Calculated properties

Task: estimate the DD-PBE0 on HSE06 geometries result for Mn on Si's site in 4H-SiC in P63mc (4H polytype, charge -2, spin 5/2, on the hexagonal site of Si, about C3v symmetry).
Answer: summed spin population Σρ(C) 0.40 electrons, summed spin population Σρ(Mn) 4.24 electrons and summed spin population Σρ(Si) 0.36 electrons